| Formula | Space group | System | Method | Remark | Result |
|---|---|---|---|---|---|
| MnW6ReSe16 | No. 38 | - | r2SCAN+rVV10 | - | volume 21 Å³ per atom |
| W2N3 | No. 162 | - | DFT-r2SCAN | - | calculated band-gap energy 0.0 eV |
| MgNi2Ga2 | No. 164 | - | DFT-HSE06 | - | volume 14 Å³ per atom |
| SrTh(BO3)2 | No. 26 | - | DFT-HSE06 | - | calculated smallest valence-to-conduction band separation at the same k-point 6.59 eV; D_calc 5.91 g/cc; energy above the convex hull of competing phases 36 meV per atom |
| InIr(BO3)2 | No. 148 | - | DFT-r2SCAN | - | bulk modulus 203 GPa |
| Sc3RhS6 | No. 22 | - | G0W0 with the Wannier-Mott model (from r2SCAN) | with the binding by the Wannier-Mott model | G0W0-BSE energy of the first direct exciton 2.03 eV |
| Al2N | P3m1 | - | DFT-r2SCAN | - | D_calc 2.95 g/cc; energy above the convex hull of competing phases 101 meV per atom; crystal binding energy relative to isolated atoms 4.98 eV atom⁻¹; total DOS at the Fermi energy 0.10 per eV per atom |
| LuPt2In | No. 194 | compare: mixture | LDA against the same mixture relaxed again | - | ΔE_LDA vs. competing-phase mixture -12 meV per atom |
| Y2(CO3)3 | Amm2 | (122) surface | DFT-r2SCAN | may be polar | surface energy γ 0.7 J m⁻² |
| MgHf8N8Cl8 | No. 148 | - | DFT-r2SCAN | - | formation enthalpy -1.8 eV atom⁻¹ |
| Nb2PtC | No. 194 | - | DFT-r2SCAN | - | total magnetic moment per atom 0.0 Bohr magnetons per atom |
| BiCdO2Br | No. 99 | - | r2SCAN+rVV10 | - | total magnetic moment per atom 0.0 Bohr magnetons per atom |
| scheelite-type YAsO4 | No. 88 | - | a search for surface states (r2SCAN) | - | calculated energy range of the band gap covered by surface states 0.19 eV; calculated intrusion of filled surface bands into the bulk gap 0.17 eV; calculated in-gap extent of unoccupied surface states below the bulk CBM 0.02 eV |
| Ba2ZnSe3 | No. 62 | - | r2SCAN+rVV10 | - | elongation of the Wulff shape 1.09; ECS flatness 1.05; Wulff area ratio A_{hkl}/A_total for the dominant form 33 %; average surface energy of the equilibrium crystal shape 0.56 J m⁻²; E_f of a 5 nm nanoparticle -1.751 eV atom⁻¹; sphericity of the Wulff shape 0.92 |
| Nb2MoIn | I4/mmm | - | DFT-r2SCAN | - | D_calc 8.49 g/cc; crystal binding energy relative to isolated atoms 5.26 eV atom⁻¹; total DOS at the Fermi energy 0.685 per eV per atom |
| Ga3Se4 | P-43m | - | r2SCAN+rVV10 | - | D_calc 4.93 g/cc; energy above the convex hull of competing phases 141 meV per atom; crystal binding energy relative to isolated atoms 3.39 eV atom⁻¹; total DOS at the Fermi energy 0.36 per eV per atom |
| BaAc9Ge2Se8 | No. 129 | - | DFT-r2SCAN | - | total magnetic moment per atom 0.0 Bohr magnetons per atom |
| GdAg9Au17 | No. 44 | - | DFT-r2SCAN | - | volume 18 Å³ per atom |
| Ta3RhGe2C | No. 227 | - | DFT-r2SCAN | - | rigidity modulus 117 GPa; Young's modulus E 302 GPa |
| Ba12Lu22AgScO48 | Pm | - | DFT-r2SCAN | - | formation enthalpy -3.4 eV atom⁻¹ |
| La2Sc2Sn2O | No. 139 | - | DFT-r2SCAN | - | rigidity modulus 45 GPa; Young's modulus E 113 GPa |
| Al2W3N6 | No. 182 | (10-13) surface | DFT-r2SCAN | may be polar | surface energy γ 2.9 J m⁻² |
| Ag2HgI4 | P2/m | (100) surface | r2SCAN+rVV10 | - | surface energy γ 0.2 J m⁻² |
| Re2O7 | No. 11 | (001) surface | DFT-r2SCAN | - | surface energy γ 0.1 J m⁻² |
| MgNiAl6V8O32 | No. 1 | - | r2SCAN+rVV10 | - | total magnetic moment per atom 0.0 Bohr magnetons per atom |
| NiTeO3 | No. 148 | - | r2SCAN+U | - | rigidity modulus 20 GPa; Young's modulus E 49 GPa |
| SrReO4 | Cmcm | - | DFT-HSE06 | - | maximum local moment m_max 0.07 μB; μ0M 0.02 T |
| TiCoP | Pnma | (101) surface, no spin | DFT-r2SCAN | - | surface energy γ 2.4 J m⁻² |
| RhAsSe | No. 198 | - | QSGW | - | calculated band-gap energy 1.5 eV |
| NiP | No. 194 | - | DFT-r2SCAN | - | rigidity modulus 72 GPa; Young's modulus E 191 GPa |
| Hf12TlInGe4C6 | No. 174 | - | DFT-r2SCAN | - | rigidity modulus 100 GPa; Young's modulus E 246 GPa |
| Y2Si3 | No. 63 | (131) surface | DFT-r2SCAN | - | ΔE_ads of undissociated N2 at the r²SCAN level -0.42 eV |